compound; symmetry; case; method; theoretical bandgap energy [eV]
AlTaO4; No. 216; in the AlVO4 lattice; QSGW; 8.98